First-principles data

[DFT (r2SCAN)] c-BP(110) slab, film 16.0 angstroms in thickness: average nearest-neighbour interatomic distance = 1.941 Å, extent of the slab's atomic coordinates along the surface normal = 14.70 Å, shortest interatomic distance = 1.889 Å
[HSE06@PBE] Al6GaIn4N12Y (space group P1), Ga_In^{×} defect (site 1 of 4), calculated in a cell of 24 atoms: calculated maximum gap around the Fermi energy = 2.921 eV, calculated electronic gap between occupied and empty levels = 2.921 eV
[DFT (LDA)] iron palladium silicide FePdSi2 (space group P21), (001) slab, film 14.0 angstroms in thickness (remark: doubtful: it includes the strain energy of another functional's geometry): surface energy γ = 2.21 J/m^2
[DFT (PBEsol)] RhNiAs (space group P4/nmm), (100) surface, 8.9 Å film: density of electronic states g(E) within roughly 0.2 eV on either side of the Fermi level = 0.544 states/eV per atom
[optB86b-vdW] M'-YTaO4 (space group P2/c), neutral Ta vacancy, 24-atom cell: M_tot per cell = 5.001 μ_B, maximum spin magnetic moment on a single atom = 0.899 μ_B
[DFT (r2SCAN)] AuTlSe2 (space group I-4m2), (100) surface, 5.5 Å film: density of electronic states g(E) within roughly 0.2 eV on either side of the Fermi level = 0.709 states/eV per atom
[DFT (PBE)] BN, (110) film, roughly 9 Å in thickness, outermost B sites occupied by Al: average nearest-neighbour interatomic distance = 1.598 Å, vertical height h between the lowest and highest atoms = 8.244 Å, substituent–host NN distance in the slab = 1.801 Å
[DFT (r2SCAN)] Zr-Zn compound Zr2Zn (space group I4/mmm), (100) slab, film 4.9 angstroms in thickness: density of electronic states g(E) within roughly 0.2 eV on either side of the Fermi level = 1.027 states/eV per atom
[rSCAN] C3GeSi4 (space group I-42m), B_C defect (site 1 of 2), 1/12 substitution (remark: doubtful: it includes the strain energy of another functional's geometry): substitution energy E_sub = 0.70 eV
[hybrid DFT (HSE06)] InGaAs2 (space group Pmn21), (100) surface, 16.5 Å film: calculated band gap E_g = 1.37 eV [experiment: Ga0.5In0.5As (alloy, F-43m): band gap 0.72 eV (polycrystal, 300 K, direct, n = 5e16 to 2.5e18 cm-3, photoconductivity)]
[HSE06@PBE] rock-salt OZn(001) slab, film 10.8 angstroms in thickness: electron affinity χ = 4.22 eV [experiment: OZn (P63mc): electron affinity 4.35 eV (approximate)]
[DFT (PBEsol)] D023 Al3Zr(100) slab, film 4.0 angstroms in thickness: average nearest-neighbour interatomic distance = 2.737 Å, extent of the slab's atomic coordinates along the surface normal = 2.941 Å, shortest interatomic distance = 2.617 Å
[DFT (PBEsol)] BaSrZrTiO6 (space group I-4), (100) surface, 11.4 Å film: ionization energy = 6.06 eV
[DFT (PBE)] HfZr3 (space group P63/mmc): density of electronic states g(E) within roughly 0.4 eV on either side of the Fermi level = 0.998 states/eV per atom
[DFT (PBE)] Au2ClBr (space group I41md), neutral Cl-on-Br antisite, under -2.4% of biaxial strain in the (001) plane, 32-atom cell, from the pure elements: defect formation enthalpy ΔH_f = -0.12 eV
[PET-OMAD-S (machine-learned potential)] CNNbTa(11-20) slab (space group R3m), film 4.7 angstroms in thickness: surface energy γ = 3.02 J/m^2